1. NaGdTi2O6 (Pmn21): DFT (r2SCAN) net magnetic moment μ 0.7 μB per atom
2. LiTlFe2I8 (C2/m): r2SCAN+U+rVV10 net magnetic moment μ 0.0 μB per atom
3. Ag3UI2F6 (C2/m): r2SCAN+U net magnetic moment μ 0.1 μB per atom
4. CuFe$_{2}$O$_{4}$ (cupric ferrite) (P4$_{1}$22, tetragonal): r2SCAN+U net magnetic moment μ 0.1 μB per atom [expt.: CuFe2O4 (spinel): saturation moment per atom 0.186 μB]
5. Mg(BF$_{4}$)$_{3}$ (P6$_{3}$/m, hexagonal): r2SCAN+rVV10 net magnetic moment μ 0.1 μB per atom
6. Fe$_{3}$Ni$_{4}$ (Immm, orthorhombic): DFT (r2SCAN) net magnetic moment μ 1.6 μB per atom
7. La$_{2}$EuSi$_{2}$ (P4/mbm, tetragonal): DFT (r2SCAN) net magnetic moment μ 0.0 μB per atom
8. Fr2KGdI6 (Fm-3m): r2SCAN+rVV10 net magnetic moment μ 0.7 μB per atom
9. Fr$_{2}$MoF$_{5}$ (P4/mmm, tetragonal): r2SCAN+U net magnetic moment μ 0.0 μB per atom
10. EuSn (Cmcm, orthorhombic): DFT (r2SCAN) net magnetic moment μ 3.6 μB per atom
11. AuGe(PO$_{4}$)$_{2}$ (C2/m, monoclinic): DFT (r2SCAN) net magnetic moment μ 0.0 μB per atom
12. NiV(BO3)2 (P-1): r2SCAN+U net magnetic moment μ 0.0 μB per atom